First-principles data

Within r2SCAN, a Ga atom (bonded to 4 O; 2.27 Å from the defect) at an O vacancy (charge +2; the missing O was bonded to 2 Ga and 1 Zn; nearest metals Ga at 1.7 Å, Ga at 2.3 Å, Zn at 2.5 Å, Ga at 3.4 Å and Zn at 3.7 Å) in amorphous mixed oxide of indium, gallium and zinc in the atomic proportions 2:3:1 (remark: not checked against measurements; a learned potential made the glass; includes a lasting rearrangement of the glass; without the cell's charged background, about 0.2 eV higher per unit of positive charge; with the core hole its sign may differ) is found to have an initial-state ΔBE(Ga 1s) vs. the Ga mean in the defect-free film of 0.35 eV and an initial-state contribution to the Ga 1s binding energy shift, referenced to the same atom with no defect present of -0.06 eV.